DFT results

| formula | space group | case | method | result |
|---|---|---|---|---|
| CaGa2ZrO6 | I-42m, no. 121 | external pressure of 5 GPa | PBE0@PBE | calculated minimum direct band gap 5.444 eV |
| In2AlN3 | P3m1, no. 156 | - | GGA-PBE | lowest ω_opt(Γ) (< 0 if imaginary) 48.96 cm-1 |
| ScNbSn4 | I422, no. 97 | (110) biaxial strain, ε = -0.75% | GGA-PBEsol | D(E) averaged from about 0.2 eV below to about 0.2 eV above E_F 0.741 states/eV per atom; strain energy per atom 1.284 meV per atom; mean biaxial stress (tension positive) -1.164 GPa |
| Al2PAs | Pmn2_1, no. 31 | - | GGA-PBEsol | bulk modulus B_0 79 GPa |